## TaTe2Br6 (space group P-1)
HSE results
calculated band gap: 1.31 eV

## Mg3 Pd1 (space group P6<sub>3</sub>/mmc)
GGA-PBE results
bulk modulus: 59 GPa